Calculated properties

| Formula | Case | Method | Result |
|---|---|---|---|
| second transition state for cleavage of the Si–O bond in the SiO2 cluster model Si(OH)3-OSiH3 by OH⁻ in water | no further explicit waters, etchant at 1 mol/L, associative path; at this point: Si-O breaks | ωB97M-V/SMD//B3LYP-D4 | Si(central)–O(leaving) Wiberg index 0.22; IAO partial charge of the central Si 1.90 e; partial charge on the leaving oxygen from intrinsic atomic orbital analysis -1.12 e |
| the second transition state in the aqueous cleavage of the Si-O bond of SiF3-OB(OH)2 (a cluster model of borosilicate glass) by HF | 3 further explicit waters, etchant at 1 mol/L, associative path; at this point: Si-O forms and H transfer | ωB97M-V/SMD//B3LYP-D4 | Si(central)–O(leaving) Wiberg index 0.59; IAO partial charge of the central Si 2.02 e; partial charge on the leaving oxygen from intrinsic atomic orbital analysis -0.87 e; Wiberg bond order of the Si–O bond being formed 0.18 |